LaPtSi2 [Cmcm], (131) surface / r²SCAN / surface formation energy: 1.26 J m⁻²
Si5C2N4 [P6_3cm], (10-10) surface plane / r²SCAN / surface formation energy: 2.91 J m⁻²
LaFe6Ni2TlSb24 [R-3], (10-11) surface, no spin / r²SCAN / surface formation energy: 0.81 J m⁻²
PbS2 (lead disulfide) [P-3m1], (01-11) surface plane / r2SCAN+rVV10 / surface formation energy: 0.25 J m⁻²
Sc4Zr3O12 (scandium zirconate) [P-1], (1-20) surface plane / r²SCAN / surface formation energy: 1.16 J m⁻²
RuI3 (ruthenium triiodide) [Pmmn], (010) surface plane / r2SCAN+rVV10 / surface formation energy: 0.15 J m⁻²
Y2Au6Cd [I4/mmm], (114) surface plane / GGA-PBEsol / surface formation energy: 1.07 J m⁻²
Ca3Mg5Zn10 [Cc], (201) surface plane / r²SCAN / surface formation energy: 0.94 J m⁻²
Ni3Ge [P6_3/mmc], (10-10) surface plane, spin polarization neglected / r²SCAN / surface formation energy: 1.68 J m⁻²
ScGe3Te6 [P312], (0001) surface plane / r²SCAN / surface formation energy: 0.04 J m⁻²
KHTe [Pbca], (101) surface plane / r2SCAN+rVV10 / surface formation energy: 0.22 J m⁻²
MnP-type PtGe [Pnma], (210) surface / r²SCAN / surface formation energy: 1.07 J m⁻²
KSr3Ti2Ta2O12 [P-4m2], (102) surface plane / r²SCAN / surface formation energy: 1.36 J m⁻²
CoOs2P6 [P-1], (20-3) surface plane, spin polarization neglected / r²SCAN / surface formation energy: 1.58 J m⁻²
MnCuAs (copper manganese arsenide) [Pnma], (210) surface plane / r²SCAN / surface formation energy: 0.67 J m⁻²
ZrTe2Br5 [C2/m], (201) surface plane / r2SCAN+rVV10 (remark: may be polar) / surface formation energy: 0.20 J m⁻²
LiCa7Y2BiS4F16 [Cmmm], (010) surface plane / r2SCAN+rVV10 / surface formation energy: 0.34 J m⁻²
Sr3Ag8TiNb3O13 [P-1], (1-10) surface plane / r2SCAN+rVV10 / surface formation energy: 1.23 J m⁻²
CsCl-type CaPd [Pm-3m], (111) surface / r²SCAN / surface formation energy: 0.90 J m⁻²
MgPdSn [R-3m], (01-18) surface plane / r²SCAN / surface formation energy: 0.97 J m⁻²
Li5Al10Nb3V2N20 [P21], (100) surface / r²SCAN / surface formation energy: 1.79 J m⁻²
CaFe2O4-type CaCo2O4, (100) surface plane, spin polarization neglected / r2SCAN+rVV10 / surface formation energy: 1.81 J m⁻²
LiBe2BO4 [I-42m], (102) surface / r²SCAN / surface formation energy: 1.30 J m⁻²
NiV2O6 (nickel(II) metavanadate) [P2_1/c], (100) surface plane / r²SCAN / surface formation energy: 0.78 J m⁻²
Ti3ON [Imm2], (010) surface plane / r²SCAN / surface formation energy: 1.62 J m⁻²
Sr4TiTa3O12 [Im-3m], (211) surface plane / r²SCAN / surface formation energy: 1.40 J m⁻²
Tb4CoFeAlCrO12 [P-1], (010) surface / r2SCAN+rVV10 / surface formation energy: 1.92 J m⁻²
BaPd5Sb4 [C2/m], (11-2) surface / r²SCAN / surface formation energy: 0.53 J m⁻²
BaCu2 [P6/mmm], (11-22) surface / r²SCAN / surface formation energy: 0.63 J m⁻²
KGa5SnAsP5 [P3m1], (0001) surface / r²SCAN (remark: may be polar) / surface formation energy: 0.61 J m⁻²
TaCuSi [Pnma], (210) surface plane / r²SCAN / surface formation energy: 2.02 J m⁻²
CrRuB4 [Pmma], (111) surface plane, spin polarization neglected / r²SCAN / surface formation energy: 3.26 J m⁻²